Simulation summary

[HLE17] cotunnite HfO2, point defect Co_Hf, 12.5% Co (remark: doubtful: the cells may be in different spin or electronic states, so their differences needn't come from the stated change): computed maximum bandgap in the neighbourhood of the Fermi energy = 2.516 eV, computed energy gap between occupied and unoccupied states = 0.372 eV; vs experiment: undoped HfO2 (amorphous): band gap 5.7 eV (electron energy loss spectroscopy)
[DD-RSH-CAM] TiC2O6 [P21/c], Bi substituting for Ti, 1 in 4: computed energy gap between occupied and unoccupied states = 2.427 eV, total spin moment per cell = 1 μ_B, largest local magnetic moment (spin contribution) = 0.151 μ_B
[PBE0] Tl3TiOF5 [P1, no. 1], point defect Zr_Ti, 1 in 4: computed maximum bandgap in the neighbourhood of the Fermi energy = 5.211 eV, computed energy gap between occupied and unoccupied states = 5.211 eV
[r²SCAN+rVV10] intermetallic RuCoGa2 [Fm-3m, no. 225]: density of states within about 0.4 eV of the Fermi energy = 0.435 states/eV per atom
[r²SCAN+rVV10] RuCo4Al5 [P4/mmm] (remark: doubtful: it includes the strain energy of another functional's geometry): formation energy = -0.57 eV/atom
[r²SCAN+SOC] intermetallic YPtAg2 [I4/mmm, no. 139], (100) slab, 8.0 Å film: surface energy γ = 1.47 J/m²
[hybrid DFT (HSE06)] intermetallic RhPtCu2 [P4/mmm, no. 123]: density of states within about 0.4 eV of the Fermi energy = 0.906 states/eV per atom
[rev-vdW-DF2] hafnium zirconium nitride HfZr3N4 [P-6m2, no. 187]: density of states within about 0.4 eV of the Fermi energy = 0.271 states/eV per atom